## Ac4Ir2S in R-3m
r2SCAN+rVV10 results
absorption of a small sphere in water (400 to 700 nm): 17 μm²/μm³
absorption of a small sphere in water (700 to 1350 nm): 6.3 μm²/μm³

## CuHfIrZr in F-43m
r2SCAN results
mean Bader charge (Hf): 1.60 e
mean Bader charge (Zr): 1.59 e
mean Bader charge (Ir): -2.43 e
mean Bader charge (Cu): -0.77 e

## AsC2V4Zn in P-6m2
r2SCAN results
states at the Fermi level: 0.50 per eV per atom

## Ge6Sc5Zr5 in Amm2
r2SCAN results
mean Bader basin volume (Sc): 11.6 Å³
mean Bader basin volume (Zr): 18.8 Å³
mean Bader basin volume (Ge): 27.2 Å³